- h-BN-like GaN with 25% Sc substitution on the cation sublattice, layers constrained to be planar, ε_xx = ε_yy = -3% referred to the wurtzite phase's (0001) plane, one SQS realization, Ga₃₆Sc₁₂N₄₈: DFT (r2SCAN) (remark: not checked against measurements) unit-cell edge length a 3.175 angstrom, lattice parameter c 5.615 angstrom
- diamond cubic Si (space group Fd-3m), Pd on Si's site, charge -1, spin 1/2, about C1 symmetry, nucleus: Si with 3 Si at 2.34 to 2.37 Å and 1 Pd at 2.35 Å, 2.35 Å from the atom with the most spin: hybrid DFT (HSE06) (remark: not the lowest state that a search found; the ground state is unsure; rough, as it's sensitive to the k-mesh; the isotropic part lacks core polarization) isotropic ²⁹Si hyperfine parameter A_iso -148 MHz, anisotropic part b of the silicon-29 hyperfine interaction (where A∥ = a + 2b) -20.0 MHz
- chlorinated monoclinic HfO2(-111), with 9.2 Cl per nm², reaction Hf(Me2amd)2* + Cl* + H(Me2amd)(g) → Hf(Me2amd)3* + HCl(g) (Me2amd = N,N'-dimethylacetamidinate) at a top Hf atom (originally bonded to 4 O and 3 Cl), 1.31 nm² cell: ωB97M-V//r²SCAN+rVV10 (remark: not checked against measurements; includes the strain of a crowded layer; may include a rearrangement of the surface) reaction energy for uptake of the ligand 0.46 eV
- bare Rh(111) slab, surface Rh atom (bonded to 9 Rh, and to C of the adsorbate; 0.1 Å above the adsorbate-free surface's top heavy atom) beside the adsorbed product of the step ZnEt2 → ZnEt* + Et*, adsorbed at an areal density of 1.01/nm²: r²SCAN+rVV10 (remark: the product may have lower forms) minimum bond distance r_min(Rh–Rh) 2.68 angstrom, d_max(Rh–Rh) 2.77 angstrom, Rh–C bond length to the adsorbate 2.08 angstrom
- bare W(110), C atom (bonded to 3 H and Si, and to W of the surface) of intact adsorbed SiMe3(NHSiMe3), coverage 0.88 per nm²: r²SCAN+rVV10 (remark: at best metastable, as a reacted form is lower) smallest bonded C–H distance 1.09 angstrom, d_max(C–H) 1.12 angstrom, d(C–Si) 1.86 angstrom, adsorbate–substrate bond distance d(C–W) 2.65 angstrom, height z (z = 0 at the top heavy atom of the adsorbate-free surface) 2.7 angstrom
- amorphous In-Ga-Zn oxide (In:Ga:Zn = 2:1:3), O atom (bonded to 2 In and 2 Zn; 3.07 Å from the defect) at interstitial H (charge +1; as a hydroxyl; nearest metals Zn at 2.3 Å, Zn at 2.3 Å, Zn at 2.7 Å, Zn at 2.7 Å and Ga at 2.8 Å): DFT (r2SCAN) (remark: not checked against measurements; a learned potential made the glass; without the cell's charged background, about 0.2 eV higher per unit of positive charge; with the core hole its sign may differ) initial-state oxygen 1s core-electron binding energy minus its mean value in the film without defects 0.38 eV, initial-state O 1s core-level shift (CLS) from the same atom's binding energy in the pristine structure -0.20 eV
- monoclinic Hf₀.₅Zr₀.₅O₂ (P21/c) missing 3.12% of its O atoms, with the resulting vacancies uncompensated, epitaxially strained to the (111) plane of the polar phase at 0% biaxial strain, in its own lowest-energy orientation, single Hf₁₆Zr₁₆O₆₂ SQS: DFT (r2SCAN) (remark: not checked against measurements; the monoclinic phase is strongly distorted) pseudocubic lattice parameter, shortest axis 5.087 angstrom, intermediate edge length of the pseudocubic cell 5.190 angstrom, longest pseudocubic lattice parameter 5.398 angstrom
- the intermediate in the aqueous cleavage of the Si-O bond of Si(OH)3-OSi(OH)3 (a cluster model of SiO2) by HO2⁻ (keeping its O-O bond), 3 further explicit waters, etchant at 1 mol/L, associative path; at this point: adduct: B3LYP-D4/C-PCM Si–O distance to the leaving group 1.683 angstrom
- gas-phase EI fragmentation pathway C₂F₅Cl + e⁻ → CF₂ClCF₂ + F⁺ + 2e⁻, parent molecule: chloropentafluoroethane: r²SCAN-D4//ωB97X-D3(BJ) thermochemical reaction threshold ΔE(0 K) 22.66 eV
- near-interface Si dangling bond with three N back-bonds at Si₃N₄ on both polar faces of GaN, 1.0 Å into the amorphous Si3N4 from interface 2, the N face, (000-1), of GaN against Si3N4, total charge 0, reaction: Si• + H2S → Si-SH + H: DFT (r2SCAN) (remark: one path at one site in one model; the bonds that change differ from those named; the end was held apart, and is no minimum; more than one step, with one saddle converged; the path dips below its end; only H's modes are counted, with one too many at the saddle; not checked against measurements) ZPE correction to E_a,fwd with ordinary hydrogen (protium) -0.002 eV, zero-point energy correction to the forward activation energy, with deuterium -0.001 eV, ΔZPE‡_rev (H) 0.157 eV, ΔZPE of the reverse barrier with deuterium 0.111 eV, change in reaction energy due to zero-point energy, for hydrogen -0.159 eV, ΔZPE of reaction for D -0.113 eV
- amorphous InGaZnO₄ cooled from the melt at 270 K/ps, Ga atom (bonded to 5 O; 3.55 Å from the defect) at an O vacancy holding two H (charge +2; as one H on metal and a hydroxyl; the missing O was bonded to 1 In, 1 Ga and 2 Zn; nearest metals Ga at 1.8 Å, In at 2.1 Å, Zn at 2.4 Å, Zn at 2.5 Å and In at 3.5 Å): LAK on r²SCAN geometries (remark: such values missed their lab check; a learned potential made the glass) ⁷¹Ga QCC (C_Q) 10.7 MHz
- HCl adsorbed on bare NiAl(110), coverage 1.08 per nm², intact: rev-vdW-DF2 (remark: the same calculation in r2SCAN+rVV10 missed its lab check) adsorbate binding energy E_b (more negative = stronger binding) -0.23 eV